Compound & Case & Functional & Remark & Result \\
\hline
bare Re(0001) substrate & ordered monolayer of the carboxylic acid C7H6O2 (R-COOH → RCOO* + ½ H2, R = phenyl) & BEEF-vdW on rev-vdW-DF2 geometries & not checked against measurements; a small difference, which magnifies errors; at one density or more, a ring has leant over, and binds through its carbons & energy change per molecule added on taking the packing density from 3.81 to 4.36 per nm² (negative if energy is released) 0.9 eV; energy change per molecule added on taking the packing density from 4.36 to 5.08 per nm² (negative if energy is released) -4.2 eV \\
(0001) face of 4H-SiC fully covered with OH, one on each surface Si atom & ordered monolayer of the aminosilane C16H37NSi (O-H* + R-SiMe2(NMe2) → O-SiMe2R* + HNMe2, R = dodecyl) & rev-vdW-DF2 & not checked against measurements; on the hexagonally stacked one of this polytype's two terraces; a small difference, which magnifies errors; at one density or more, the reference surface relaxed to a lower form & energy change per molecule added on taking the packing density from 2.44 to 3.05 per nm² (negative if energy is released) -0.7 eV \\
pristine TiN(100) & ordered monolayer of the carboxylic acid C12H24O3 (R-COOH → RCOO* + ½ H2, R = 11-hydroxyundecyl) & optB88-vdW on rev-vdW-DF2 geometries & not checked against measurements; a small difference, which magnifies errors & energy change per molecule added on taking the packing density from 3.20 to 3.74 per nm² (negative if energy is released) -4.1 eV; energy change per molecule added on taking the packing density from 3.74 to 4.48 per nm² (negative if energy is released) -4.0 eV \\
bare Al(111) substrate & ordered monolayer of the carboxylic acid C12H22O2 (R-COOH → RCOO* + ½ H2, R = undec-10-enyl) & rev-vdW-DF2 & not checked against measurements; a thicker slab binds a little more weakly; a small difference, which magnifies errors & energy change per molecule added on taking the packing density from 3.63 to 4.15 per nm² (negative if energy is released) -2.6 eV; energy change per molecule added on taking the packing density from 4.15 to 4.84 per nm² (negative if energy is released) -2.4 eV \\
bare Ag(111) substrate & ordered monolayer of the phosphonic acid C12H27O3P (R-PO(OH)2 → RPO3H* + ½ H2, R = dodecyl) & BEEF-vdW on rev-vdW-DF2 geometries & not checked against measurements; a small difference, which magnifies errors & energy change per molecule added on taking the packing density from 3.47 to 3.97 per nm² (negative if energy is released) -1.8 eV; energy change per molecule added on taking the packing density from 3.97 to 4.63 per nm² (negative if energy is released) 0.0 eV \\
hydroxylated rutile SnO2(110), with 4.7 terminal OH and 4.7 bridging OH per nm² & ordered monolayer of the silanetriol C12H28O3Si (O-H* + R-Si(OH)3 → O-Si(OH)2R* + H2O, R = dodecyl) & optB88-vdW on rev-vdW-DF2 geometries & not checked against measurements; sensitive to the slab's thickness; the silanes aren't cross-linked; a small difference, which magnifies errors; at one density or more, includes a rearrangement of the surface & energy change per molecule added on taking the packing density from 3.11 to 4.66 per nm² (negative if energy is released) -1.1 eV \\
bare tetragonal SrTiO3(001), SrO-ended & ordered monolayer of the sulfonic acid C18H38O3S (R-SO3H → RSO3* + H*, R = octadecyl, H* on a surface anion) & optB88-vdW on rev-vdW-DF2 geometries & not checked against measurements; a small difference, which magnifies errors & energy change per molecule added on taking the packing density from 2.20 to 3.30 per nm² (negative if energy is released) -5.0 eV; energy change per molecule added on taking the packing density from 3.30 to 4.95 per nm² (negative if energy is released) -4.2 eV \\
bare monoclinic HfO2(001) & ordered monolayer of the carboxylic acid C12H25NO2 (R-COOH → RCOO* + H*, R = 11-aminoundecyl, H* on a surface anion) & BEEF-vdW on rev-vdW-DF2 geometries & not checked against measurements; the surface may rebuild to a lower form; a small difference, which magnifies errors; at one density or more, includes a rearrangement of the surface & energy change per molecule added on taking the packing density from 2.53 to 3.79 per nm² (negative if energy is released) -2.0 eV \\